Calculated properties

Q: What does RPBE//r²SCAN+rVV10 give for the etch step (*C)SiH3 + *Si-H → *C-*Si + SiH4(g), where the two that stay were already bonded before the step (SiH4 leaving, with a neighbour's H; once the site has reacted with 2 H2) on (0001)-oriented 4H-SiC in which every outermost silicon atom carries one hydrogen atom (0.98 nm² supercell) (remark: r2SCAN+rVV10 missed its lab check on barriers; on the hexagonally stacked one of this polytype's two terraces)?
A: The Ea is 0.96 eV and the overall activation energy (maximum energy rise from any state to any later state, desorption included) is 0.96 eV.

Q: What does LAK on r²SCAN geometries give for an O atom (bonded to 1 Ga and 2 Zn; 1.50 Å from the defect) at interstitial H (charge -1; as a hydroxyl; nearest metals Zn at 2.5 Å, Zn at 2.5 Å, Zn at 2.6 Å, Zn at 2.6 Å and Zn at 2.9 Å) in amorphous Ga-Zn oxide (Ga:Zn = 1:5) (remark: such values missed their lab check; a learned potential made the glass; it may ionize in a larger cell; metals trap two of the electrons, and in HSE06 such forms are almost never as stable as charge +1; includes a lasting rearrangement of the glass)?
A: The C_Q (e²qQ/h) of ¹⁷O is 2.37 MHz.

Task: estimate the optB88-vdW//rev-vdW-DF2 result for Pt(CH₃)₂(CO)₂ adsorbed on Si-terminated PtSi(011) (axes b < a < c) carrying 5.7 preadsorbed I per nm² (1.58 nm² surface supercell) (remark: the same calculation in rev-vdW-DF2 missed its lab check on clean surfaces; the surface itself rearranges; it may split as it lands; it binds differently on the clean surface).
Answer: ΔΔE_ads vs. clean surface (positive = weaker binding) 0.84 eV

Task: estimate the DFT-HSE06 result for a Ca_Y center in cubic Y₂O₃ (charge 0, spin 1/2, on the Y site with 6 O at a mean 2.28 Å, about C1 symmetry, nucleus: Ca with 6 O at 2.29 to 2.52 Å, part of the defect, 2.52 Å from the atom with the most spin) (remark: a lower, rearranged state exists).
Answer: ⁴³Ca quadrupolar coupling constant CQ -4.34 MHz, electric field gradient asymmetry parameter 0.32, atomic spin population (Voronoi partitioning) 0.000 electrons, PAW-sphere s spin population of the atom -0.001 electrons, atomic p spin population ρp (PAW sphere) 0.001 electrons and d contribution to the site's PAW-sphere spin magnetisation -0.001 electrons